DFT results

thallium triiodide (010) in #62, 6.2 Å film by r²SCAN -> EA 4.36 eV
Ta$_{3}$In (110) in #123, 12.1 Å film by DFT-LDA -> work function Φ 4.98 eV
HgZn2S3 in R3m, (11-20) surface, 3.9 Å film by HSE -> EA 3.37 eV
YLuO3 in Cm by DD-r2SCANH -> calculated largest gap near E$_{F}$ 6.756 eV, calculated ε(lowest unoccupied) − ε(highest occupied) 6.756 eV